Computed values

With r²SCAN+U with independent particles and HSE06's gap, at long wavelengths, we obtain for FeF4 (Fdd2) (gap: HSE06, wavelength: 193, thickness: 500) an independent-particle refractive index in the long-wavelength limit of 1.81 and an independent-particle birefringence Δn in the long-wavelength limit of 0.163.
Calculations on rhombohedral NaBa2InTe3 (R3m, #160) with r²SCAN+rVV10 yield a density of 4.83 g/cm^3, a formation energy with respect to competing phases of 96 meV per atom and a cohesive energy E_c of 3.67 eV atom⁻¹.
With r²SCAN+rVV10, we obtain for Sr4Sn2Se9 (Pbam) a calculated Kane parameter E_p for the transition across the lowest direct bandgap of 0.00 eV.
With a learned potential, Reuss's bound at 300 K, on a structure that the potential relaxed and DFT didn't, we obtain for PmPd7As2 (Fm-3m) a K_R (300 K, MLIP) of 145.8 GPa.